{"formula": "ZnMgAsCl", "case": "free-standing 2D crystal, isotropic in-plane strain of +0.5%", "xc": "PBEsol+D3(BJ)", "remark": "doubtful", "ionisation energy [eV]": 5.10}
{"formula": "Al4PAs3", "sg": "R3m", "xc": "PET-OMat-S+D3(BJ) (machine-learned potential)", "elastic tensor component C44 [GPa]": 35.78, "Poisson's ratio (Voigt–Reuss–Hill average)": 0.272, "Vickers hardness H_V from an empirical formula [GPa]": 6.183, "aggregate compressional wave velocity V_P [km/s]": 6.189, "S-wave velocity of the polycrystalline material [km/s]": 3.463, "Debye temperature derived from elastic moduli [K]": 408.9}